{"formula": "LiFeZr2O6", "sg": "Amm2", "xc": "PBEsol", "remark": "not the ground state; doubtful", "m_e* [m0]": 3.68}
{"formula": "SrAl2NbO6", "sg": "R32, #155", "xc": "LDA", "remark": "doubtful: it includes the strain energy of another functional's geometry", "heat of formation [eV/atom]": -3.2}
{"formula": "Cd6Se5Te", "sg": "R3, #146", "xc": "bond-order (force field)", "K_0 [GPa]": 41}
{"formula": "TiTa3Co8", "sg": "P3m1", "case": "-1.5% uniaxial strain along [0001]", "xc": "PBE", "density of states within about 0.4 eV of the Fermi energy [states/eV per atom]": 1.347}
{"formula": "InAl3As4", "sg": "Amm2", "case": "-1.5% biaxial strain in the (010) plane, other dimensions held", "xc": "r2SCAN", "calculated smallest valence-to-conduction band gap at the same k-point [eV]": 1.511}
{"formula": "3C-Ag", "xc": "PBEsol+SOC", "density of states within about 0.2 eV of the Fermi energy [states/eV per atom]": 0.263, "Fermi-surface average of v_F [10⁵ m/s]": 14.17}
{"formula": "InGa2AlO6", "sg": "R3, #146", "case": "R3 site ordering, fraction of unlike pairs = 100%", "xc": "PBEsol", "average volume per atom [Å³ per atom]": 10}
{"formula": "ZrSiC2", "sg": "P6_3mc, #186", "xc": "PET-MAD-S 1.6 (machine-learned potential)", "elastic modulus C44 [GPa]": 56.18}
{"formula": "PbGe7", "sg": "Pmm2, #25", "xc": "LDA", "K_0 [GPa]": 64}
{"formula": "Al2O2Se", "sg": "I4/mmm, #139", "xc": "LDA", "remark": "without LO-TO splitting", "highest-frequency Γ mode without LO–TO splitting [1/cm]": 738}
{"formula": "Hf4Ni7Ge6", "sg": "Im-3m, #229", "xc": "SCAN", "density of states within about 0.4 eV of the Fermi energy [states/eV per atom]": 0.724}
{"formula": "Ge3Si3N8", "sg": "P-6", "case": "-1.5% biaxial strain in the (0001) plane", "xc": "HSE06@PBE", "calculated smallest valence-to-conduction band gap at the same k-point [eV]": 4.840}